## WMoIrPt intermetallic in Pmmm, #47
HSE12 results
remark: without LO-TO splitting
highest Γ-point phonon frequency: 202 1/cm

## MgCdTeS in Pm, #6, applied [001]–[010] shear of +3.6%
r2SCAN meta-GGA results
calculated E_g: 1.5 eV

## magnesium zinc sulfide MgZn2S3 in R3m, #160, in the CdZn2S3 lattice
r2SCAN50 results
calculated E_g: 6.2 eV

## VWMo2S6Se2 in P1
HSE06+D3(BJ) results
E_form: -1.0 eV atom⁻¹

## potassium copper chloride KCuCl2 in I-42d, #122, (001) biaxial strain, ε = +1.5%
AM05+U results
mean electronic dielectric constant ε_∞: 3.098
polarization-averaged long-wavelength refractive index: 1.760

## strontium silver lead sulfide SrAg2PbS4 in I-42m, #121
MGGAC results
average DOS within approximately ±0.2 eV of the Fermi level: 0.448 states/eV per atom

## platinum selenide PtSe in P4_2/mmc, #131
DFT-LDA results
average DOS within approximately ±0.4 eV of the Fermi level: 0.329 states/eV per atom

## In2BP3 in I-4m2, #119, biaxially strained by -3.6% in the (001) plane, cell otherwise fixed
HSE06 hybrid DFT results
calculated E_g: 0.7 eV